{"compound": "Nb2PtAl3", "space_group": "No. 65", "system": "+2% biaxial strain in the (001) plane, other dimensions held", "method": "PET-OMAD-S (machine-learned potential)", "energy relative to the unstrained cell [meV/atom]": 12.91, "mean in-plane stress, positive in tension [GPa]": 6.466}
{"compound": "MgBiSbF12", "space_group": "No. 1", "system": "-1.5% biaxial strain in the (001) plane", "method": "r2SCAN+rVV10", "energy relative to the unstrained cell [meV/atom]": 1.216, "mean in-plane stress, positive in tension [GPa]": -1.035}
{"compound": "rock-salt scandium(III) nitride", "system": "-3% biaxial strain in the (110) plane", "method": "r²SCAN", "energy relative to the unstrained cell [meV/atom]": 33.74, "mean in-plane stress, positive in tension [GPa]": -16.55}
{"compound": "chalcopyrite Ga0.5Al0.5N", "system": "-1.5% biaxial strain in the (001) plane", "method": "PBEsol", "energy relative to the unstrained cell [meV/atom]": 4.504, "mean in-plane stress, positive in tension [GPa]": -4.218}
{"compound": "KZrF5", "space_group": "No. 71", "system": "-0.5% biaxial strain in the (001) plane", "method": "r²SCAN", "energy relative to the unstrained cell [meV/atom]": 0.355, "mean in-plane stress, positive in tension [GPa]": -0.571}
{"compound": "BaYSe2F", "space_group": "No. 123", "system": "-3% biaxial strain in the (001) plane, other dimensions held", "method": "BEEF-vdW", "energy relative to the unstrained cell [meV/atom]": 24.44, "mean in-plane stress, positive in tension [GPa]": -4.930}
{"compound": "Hg2GeSiAs4", "space_group": "I-4", "system": "-2% uniaxial strain along [001]", "method": "PBEsol", "energy relative to the unstrained cell [meV/atom]": 1.441, "uniaxial stress, positive in tension [GPa]": -0.920}
{"compound": "anosovite-type tritantalum pentanitride", "system": "+0.75% biaxial strain in the (010) plane", "method": "PBEsol", "energy relative to the unstrained cell [meV/atom]": 1.907, "mean in-plane stress, positive in tension [GPa]": 3.198}
{"compound": "Sr2ZnO3", "space_group": "No. 62", "system": "+1% biaxial strain in the (100) plane", "method": "rigid-ion Morse (force field)", "energy relative to the unstrained cell [meV/atom]": 1.182, "mean in-plane stress, positive in tension [GPa]": 1.269}
{"compound": "cubic tin(IV) oxide", "space_group": "No. 205", "system": "-0.5% uniaxial strain along [111]", "method": "r²SCAN", "energy relative to the unstrained cell [meV/atom]": 0.270, "uniaxial stress, positive in tension [GPa]": -1.564}
{"compound": "barium carbodiimide (BaCN2)", "space_group": "No. 166", "system": "+1% biaxial strain in the (0001) plane", "method": "PBEsol", "energy relative to the unstrained cell [meV/atom]": 0.759, "mean in-plane stress, positive in tension [GPa]": 0.721}
{"compound": "ε-diindium trisulfide", "system": "-3% biaxial strain in the (11-20) plane, other dimensions held", "method": "MACE-MPA-0 (machine-learned potential)", "energy relative to the unstrained cell [meV/atom]": 23.16, "mean in-plane stress, positive in tension [GPa]": -5.889}
{"compound": "Pb4SnS3Se2", "space_group": "No. 44", "system": "-3% biaxial strain in the (100) plane, other dimensions held", "method": "rev-vdW-DF2", "energy relative to the unstrained cell [meV/atom]": 20.38, "mean in-plane stress, positive in tension [GPa]": -4.116}
{"compound": "ordered In0.6Al0.4As0.6Sb0.4", "space_group": "No. 160", "system": "+3% biaxial strain in the (10-10) plane", "method": "MACE-MPA-0 (machine-learned potential)", "energy relative to the unstrained cell [meV/atom]": 13.30, "mean in-plane stress, positive in tension [GPa]": 2.344}
{"compound": "Cs2SnHgBr6", "space_group": "No. 148", "system": "+1.2% biaxial strain in the (0001) plane", "method": "PBEsol", "energy relative to the unstrained cell [meV/atom]": 0.954, "mean in-plane stress, positive in tension [GPa]": 0.359}
{"compound": "Sn3ZnO4", "space_group": "No. 38", "system": "-1% biaxial strain in the (001) plane", "method": "rVV10", "energy relative to the unstrained cell [meV/atom]": 1.770, "mean in-plane stress, positive in tension [GPa]": -1.566}